Calculated properties

Q: What does r2SCAN give for ordered Si$_{0.25}$Ge$_{0.75}$ (P3m1) ((0001)-plane biaxial strain: -0.75%)?
A: The average volume per atom is 21.7 Å³/atom.

Task: estimate the SCAN result for a sheet of NbWTe3S.
Answer: DOS near E$_{F}$ (about ±0.2 eV) 0.687 states/eV per atom